Q: What does r²SCAN give for intermetallic Y6Zn3AlGa2 in Immm, no. 71 (ε_[001] = +3.6%, uniaxial)?
A: The density of states within about 0.4 eV of the Fermi level is 0.574 states/eV per atom, the energy relative to the unstrained cell is 9.846 meV/atom and the uniaxial stress, positive in tension is 3.832 GPa.

Task: estimate the HSE06 result for CsAgHgSe2 (cesium silver mercury selenide) in I-4m2, no. 119.
Answer: formation energy -0.63 eV per atom